Computed values

Q: What does HSE06 give for a neutral vacancy on the Br sublattice (V_{Br}) (6-fold site) in monoclinic Na₃Tl₂Br₅ (C2/m) (30-atom supercell)?
A: The calculated largest energy gap near the Fermi level is 2.750 eV, the calculated E_gap (HOMO-LUMO) is 0.448 eV, the total spin magnetic moment of the cell is 1 μB and the max. atomic spin moment m_s is 0.131 μB.